Computed values

Formula; Theory; Remark; Total (electronic + ionic) dielectric constant of the film's bulk phase along the interface normal; Bulk-crystal electronic permittivity of the film material in the film's out-of-plane direction
ZrSiO4(110)/TiN(100); r2SCAN+rVV10; this method missed its lab check; 12.5; 3.83
cubic ZrO2(111) (distorted by relaxation)/Ir(111); r2SCAN+rVV10; this method missed its lab check; 37.8; 5.33
AlF3(01-12)/body-centered cubic W(100); r2SCAN+rVV10; this method missed its lab check; 4.84; 1.98
P-3m1 La2O3(0001) on Fm-3m VN(100); r2SCAN+rVV10; this method missed its lab check; 24.9; 4.42
La2SiO5(100)/Ni(110); r2SCAN+rVV10; this method missed its lab check; 13.4; 3.68
MgAl2O4(100)/WC(10-10); r2SCAN+rVV10; this method missed its lab check; 7.88; 2.94
AlF3(01-12)/Ni(100); r2SCAN+rVV10; this method missed its lab check; 4.84; 1.98
SrHfO3(010)/Rh(100); r2SCAN+rVV10; this method missed its lab check; 29.0; 4.09